GaSb (F-43m) with Sc on 3.12% of the Ga sites (5.5×10²⁰ cm⁻³) (periodic array of neutral dopants, at the undoped r2SCAN+rVV10 lattice, no spin-orbit coupling) was studied in LAK on r2SCAN geometries (remark: not checked against measurements), where its mean energy E_d − E_v of the Sc-derived d level within the conduction band equals 1.53 eV, its lowest energy of the scandium d level in the conduction band, referenced to the top of the valence band equals 1.09 eV, its energy above the valence band edge of the top of the Sc d level in the conduction band equals 2.30 eV, its degree of filling of the Sc d-derived band lying in the conduction band equals 0.0 % and its Sc contribution to the Sc d-derived level in the conduction band equals 44 %.